First-principles data

Q: What does ωB97X-D3(BJ) give for gaseous HfF(NMe2)3⁻ (doublet, anion of: tris(dimethylamido)fluorohafnium) (remark: the ion is at best metastable)?
A: The largest N-Hf-N angle is 123 degrees.

Q: What does ωB97X-D3(BJ) give for gaseous HfEt(NMe2)3⁻ (doublet, anion of: tris(dimethylamido)(ethyl)hafnium) (remark: the ion is at best metastable)?
A: The largest N-Hf-N angle is 158 degrees.